Computed values

Within transition-state theory on PBEsol with r2SCAN+rVV10's prefactor, a single W adatom on a coherently strained Nb bilayer on a substrate of Mo(110) (remark: not checked against measurements; the added element's arrangement is assumed) is found to have a jump rate per path along the easiest diffusion direction at 25 °C of 180000 s⁻¹, a jump rate per path along the easiest diffusion direction at 100 °C of 4.4e+06 s⁻¹, a jump rate per path along the easiest diffusion direction at 250 °C of 1.7e+08 s⁻¹ and a jump rate per path along the easiest diffusion direction at 400 °C of 1.3e+09 s⁻¹.

Within transition-state theory on r2SCAN+rVV10, one Ta adatom on the Cu(110) surface biaxially compressed by 3% (remark: not checked against measurements; the adatom is metastable, as it's lower once it enters or rearranges the surface; the adatom is partly embedded, or the surface buckles under it; the prefactor is assumed, and may be tenfold off) is found to have a jump rate per path along the easiest diffusion direction at 25 °C of 1.8e+06 s⁻¹, a jump rate per path along the easiest diffusion direction at 100 °C of 3.5e+07 s⁻¹, a jump rate per path along the easiest diffusion direction at 250 °C of 1.1e+09 s⁻¹ and a jump rate per path along the easiest diffusion direction at 400 °C of 7.2e+09 s⁻¹.

Within transition-state theory on PBEsol with r2SCAN+rVV10's prefactor, a lone cobalt atom on ruthenium (0001) carrying 25% of a monolayer of oxygen (remark: not checked against measurements; functionals disagree on its spin; the added element's arrangement is assumed) is found to have a jump rate per path along the easiest diffusion direction at 25 °C of 560000 s⁻¹, a jump rate per path along the easiest diffusion direction at 100 °C of 1.2e+07 s⁻¹, a jump rate per path along the easiest diffusion direction at 250 °C of 3.8e+08 s⁻¹ and a jump rate per path along the easiest diffusion direction at 400 °C of 2.6e+09 s⁻¹.

one Ru adatom on the Pt(111) surface biaxially compressed by 1.5% was studied in transition-state theory on PBEsol with r2SCAN+rVV10's prefactor (remark: not checked against measurements), where its jump rate per path along the easiest diffusion direction at 25 °C equals 4.5e+08 s⁻¹, its jump rate per path along the easiest diffusion direction at 100 °C equals 2.6e+09 s⁻¹, its jump rate per path along the easiest diffusion direction at 250 °C equals 1.9e+10 s⁻¹ and its jump rate per path along the easiest diffusion direction at 400 °C equals 5.6e+10 s⁻¹.

Within transition-state theory on r2SCAN+rVV10 with PBEsol's prefactor, a single Al adatom on Al(111) with 25% of the surface-layer atoms replaced by Mo (remark: not checked against measurements; the saddle is unconfirmed; the slab's magnetism may be an artefact; the added element's arrangement is assumed) is found to have a jump rate per path along the easiest diffusion direction at 25 °C of 22000 s⁻¹, a jump rate per path along the easiest diffusion direction at 100 °C of 960000 s⁻¹, a jump rate per path along the easiest diffusion direction at 250 °C of 7.2e+07 s⁻¹ and a jump rate per path along the easiest diffusion direction at 400 °C of 7.8e+08 s⁻¹.

Within transition-state theory on r2SCAN+rVV10 with PBEsol's prefactor, a single F atom adsorbed on Rh(110) (remark: this method missed its lab check on barriers; the slab's magnetism may be an artefact) is found to have a jump rate per path along the easiest diffusion direction at 25 °C of 1.7e+10 s⁻¹, a jump rate per path along the easiest diffusion direction at 100 °C of 5.7e+10 s⁻¹ and a jump rate per path along the easiest diffusion direction at 250 °C of 2.3e+11 s⁻¹.